Within HSE06 hybrid DFT, a neutral In-on-Al antisite in Ag6InAl (R-3) (32-atom cell, from the pure elements) (remark: doubtful: it includes the strain energy of another functional's geometry) is found to have a formation energy of -0.17 eV.
A neutral Fe vacancy defect in cubic dimagnesium iron hexahydride (Mg2FeH6) (#225) (36-atom supercell) was studied in mBJ, where its net spin moment of the cell equals 2 μB and its largest spin moment on one atom equals 0.166 μB.
A (100)-oriented surface of monoclinic hafnium(IV) oxide (HfO2) (#12) (7.7 Å thin film) was studied in WC, where its theoretical band gap equals 4.06 eV. Experiment gives bulk HfO2 (phase not stated) a band gap of 5.8 eV (approximate).
Within r2SCAN+SOC, the (010) surface of LiCdInSe3 (Cm) (8.4 Å film) (remark: doubtful: it includes the strain energy of another functional's geometry) is found to have a surface energy of 0.39 J/m².
Within r2SCAN meta-GGA, a neutral Ti vacancy defect (6-fold site) in rhombohedral Al6Ti7 (#166) (52-atom supercell) is found to have a density of states within about 0.4 eV of the Fermi level of 0.763 states/eV per atom.
Within DFT (PBEsol), the (101) tetragonal Al4FeMn surface (#123) (8.5 Å thin film) (remark: doubtful) is found to have a mean distance to the nearest neighbour of 2.493 Å, a distance between the film's outermost nuclei of 7.596 Å and a shortest distance between two atoms of 2.434 Å.
Within DFT (PBEsol), La3ZnIn2 (P4/mmm) is found to have a lowest optical phonon at the zone centre (negative if imaginary) of 61.23 cm⁻¹.
the (110) monoclinic Au3Ga2Y surface (#12) (8.5 Å thin film) was studied in HSE06 hybrid DFT (remark: doubtful: it includes the strain energy of another functional's geometry), where its surface energy equals 1.10 J/m².
A neutral Cu vacancy defect (13-fold site) in tetragonal Cu5ScSn2 (#123) (32-atom cell, μi = μi(pure element)) was studied in r2SCAN meta-GGA, where its formation energy equals -0.19 eV.
Zr on the Ta site in rhombohedral Ba3O8Ta2 (#166) (1 of 4 replaced) was studied in DFT (PBEsol), where its theoretical widest gap near the Fermi level equals 4.207 eV and its theoretical gap between filled and empty levels equals 0.000 eV.
Ni6InPdSn3Sb (Pmm2) was studied in r2SCAN meta-GGA, where its transverse speed of sound in a polycrystal equals 2.067 km/s and its elastic Debye temperature equals 272.3 K.
Within HISS+SOC, Cs2Zn2STe2 (C2/m) is found to have a theoretical smallest direct gap of 2.718 eV.
Within MACE-MPA-0 (machine-learned potential), a neutral Pt vacancy defect in orthorhombic Ir5PtW2 (#38) (32-atom cell, μi = μi(pure element)) is found to have a formation energy of 2.34 eV.
Within r2SCAN+D3(BJ), tetragonal CsNbTe4Tl2 (#121) is found to have a formation energy of -0.60 eV per atom.
A neutral Te vacancy defect (site 6 of 6) in monoclinic ordered Cd0.25Zn0.75S0.25Te0.75 (#6) (32-atom cell, μi = μi(pure element)) was studied in DFT-LDA (remark: doubtful: it includes the strain energy of another functional's geometry), where its formation energy equals 3.43 eV.
Neutral interstitial Ge in monoclinic As2BaGeO8 (#12) (36-atom cell, μi = μi(pure element)) was studied in DFT (PBEsol), where its formation energy equals 1.18 eV.
Within HSE06 hybrid DFT, the (001) tetragonal Sb4Ta5 surface (#87) (7.0 Å thin film) (remark: doubtful: it includes the strain energy of another functional's geometry) is found to have a surface energy of 1.90 J/m².
Mo on the Cr site (site 3 of 3) in trigonal Ba5Cr5O14 (#164) (1 of 5 replaced) was studied in HSE12 (remark: not the ground state; doubtful: the run may have ended in a false, metastable or unconverged electronic or spin state), where its theoretical widest gap near the Fermi level equals 2.613 eV, its theoretical gap between filled and empty levels equals 2.613 eV and its net spin moment of the cell equals 10 μB.
Within r2SCAN meta-GGA, Ni on the Zn site (next to 4 Al and 8 Zn) in tetragonal AlZn3 (#123) (1 of 24 replaced) is found to have a lattice constant a of 2.761 Å, a lattice constant c of 7.656 Å, a mean distance from the doped site to its 12 nearest neighbours of 2.690 Å and a change in volume per atom of -1.633 %.
Within PBEsol+D3, the (100) surface of SnTe3 (P4/nmm) (8.8 Å film) (remark: doubtful: it includes the strain energy of another functional's geometry) is found to have a surface energy of 0.56 J/m².
orthorhombic AgCaLaTe3 (#63) was studied in DFT (PBEsol), where its bulk modulus equals 39 GPa.
A neutral S vacancy defect in trigonal SSe3TaW (#164) (36-atom cell, μi = μi(pure element)) was studied in PET-MAD-S 1.6 (machine-learned potential) (remark: doubtful: it includes the strain energy of another functional's geometry), where its formation energy equals 3.96 eV.
ZrMn6AlSn5 (P-6m2) was studied in DFT (PBEsol), where its shear modulus (Hill average) equals 88.96 GPa, its Young's modulus (Hill average) equals 219.0 GPa, its elastic constant C11 equals 271.3 GPa, its elastic constant C12 equals 81.43 GPa, its elastic constant C13 equals 57.44 GPa and its elastic constant C33 equals 284.9 GPa.
Se on the Cl site in a sheet of AsCaClZn (1 of 8 replaced) was studied in DFT (PBEsol) (remark: doubtful), where its work function equals 4.99 eV.